{"compound": "Si3N4(10-10) (β phase, NH2: 4.5 nm⁻², NH: 4.5 nm⁻²)", "system": "surface N atom (bonded to H and Si, and to Hf of the adsorbate; donating an H bond to N; level with the adsorbate-free surface's top heavy atom) beside the adsorbed product of the step N-H* + Hf(NMe2)4 → N-Hf(NMe2)3* + HNMe2, coverage 0.76 per nm²", "method": "r²SCAN+rVV10", "remark": "the product may have lower forms", "nitrogen–hydrogen bond length [Å]": 1.01, "nitrogen–silicon bond length [Å]": 1.70, "N–Hf(ads) bond length [Å]": 2.13, "H···N distance of the donated hydrogen bond [Å]": 2.28}